Calculated properties

crystal  symmetry  functional  result
GaRu3Ti2  P-3m1, No. 164  MACE-MPA-0 (machine-learned potential)  c44 134.2 GPa; VRH Poisson's ratio 0.277; longitudinal sound speed in the polycrystalline material 6.572 km s⁻¹; transverse sound velocity v_t of the polycrystalline aggregate 3.651 km s⁻¹; θ_D^el 499.0 K
CuPt2W  P4/mmm, No. 123  EAM (force field)  c44 71.98 GPa; VRH Poisson's ratio 0.383; longitudinal sound speed in the polycrystalline material 3.741 km s⁻¹; transverse sound velocity v_t of the polycrystalline aggregate 1.632 km s⁻¹; θ_D^el 223.9 K
N2ScY  I41/amd, No. 141  GGA-PBEsol  c44 133.2 GPa; VRH Poisson's ratio 0.206; longitudinal sound speed in the polycrystalline material 8.390 km s⁻¹; transverse sound velocity v_t of the polycrystalline aggregate 5.104 km s⁻¹; θ_D^el 718.1 K
Ge6Ir4Y  I-42m, No. 121  PET-OMat-S (machine-learned potential)  c44 61.06 GPa; VRH Poisson's ratio 0.314; longitudinal sound speed in the polycrystalline material 4.620 km s⁻¹; transverse sound velocity v_t of the polycrystalline aggregate 2.405 km s⁻¹; θ_D^el 304.4 K
AsBa2GaPt6  R-3m, No. 166  PET-OMat-S (machine-learned potential)  c44 17.25 GPa; VRH Poisson's ratio 0.381; longitudinal sound speed in the polycrystalline material 3.345 km s⁻¹; transverse sound velocity v_t of the polycrystalline aggregate 1.468 km s⁻¹; θ_D^el 174.8 K
Co2NiCu2  R-3m  EAM (force field)  c44 52.93 GPa; VRH Poisson's ratio 0.313; longitudinal sound speed in the polycrystalline material 5.122 km s⁻¹; transverse sound velocity v_t of the polycrystalline aggregate 2.674 km s⁻¹; θ_D^el 396.1 K
In2TeSe  P-3m1  SevenNet-0+D3(BJ) (machine-learned potential)  c44 2.23 GPa; VRH Poisson's ratio 0.385
Mg2S3SeZn2  P4/mmm, No. 123  PET-OMat-S (machine-learned potential)  c44 44.25 GPa; VRH Poisson's ratio 0.255; longitudinal sound speed in the polycrystalline material 5.669 km s⁻¹; transverse sound velocity v_t of the polycrystalline aggregate 3.249 km s⁻¹; θ_D^el 409.7 K
VMoSi  P-62m  MACE-MPA-0 (machine-learned potential)  c44 69.85 GPa; frequency of the highest optical mode at Γ in the computed cell 433.0 1/cm; VRH Poisson's ratio 0.324; longitudinal sound speed in the polycrystalline material 6.590 km s⁻¹; transverse sound velocity v_t of the polycrystalline aggregate 3.362 km s⁻¹; θ_D^el 463.0 K
CaO3Zr  R3c, No. 161  rigid-ion Morse (force field)  c44 111.9 GPa; VRH Poisson's ratio 0.295; longitudinal sound speed in the polycrystalline material 8.202 km s⁻¹; transverse sound velocity v_t of the polycrystalline aggregate 4.424 km s⁻¹; θ_D^el 620.7 K
AlInPt4Y2  P-3m1, No. 164  PET-MAD-S 1.6 (machine-learned potential)  c44 53.92 GPa; VRH Poisson's ratio 0.332; longitudinal sound speed in the polycrystalline material 3.967 km s⁻¹; transverse sound velocity v_t of the polycrystalline aggregate 1.988 km s⁻¹; θ_D^el 246.6 K
F3KSn  R-3, No. 148  SevenNet-0 (machine-learned potential)  c44 8.19 GPa; VRH Poisson's ratio 0.267; longitudinal sound speed in the polycrystalline material 2.524 km s⁻¹; transverse sound velocity v_t of the polycrystalline aggregate 1.423 km s⁻¹; θ_D^el 175.5 K
Mn2Te3  P63/mcm, No. 193  MACE-MPA-0 (machine-learned potential)  c44 27.33 GPa; VRH Poisson's ratio 0.238; longitudinal sound speed in the polycrystalline material 3.212 km s⁻¹; transverse sound velocity v_t of the polycrystalline aggregate 1.883 km s⁻¹; θ_D^el 213.3 K
CoNi3Sc4  P4/mmm, No. 123  PET-OMat-S (machine-learned potential)  c44 48.70 GPa; VRH Poisson's ratio 0.324; longitudinal sound speed in the polycrystalline material 5.463 km s⁻¹; transverse sound velocity v_t of the polycrystalline aggregate 2.788 km s⁻¹; θ_D^el 371.3 K
CoIr2Pt  R3m, No. 160  MACE-MPA-0 (machine-learned potential)  c44 118.5 GPa; VRH Poisson's ratio 0.294; longitudinal sound speed in the polycrystalline material 5.149 km s⁻¹; transverse sound velocity v_t of the polycrystalline aggregate 2.779 km s⁻¹; θ_D^el 382.4 K
Cd3Hg2SeTe4  R3m  Stillinger-Weber (force field)  c44 17.05 GPa; VRH Poisson's ratio 0.314; longitudinal sound speed in the polycrystalline material 3.209 km s⁻¹; transverse sound velocity v_t of the polycrystalline aggregate 1.673 km s⁻¹; θ_D^el 174.4 K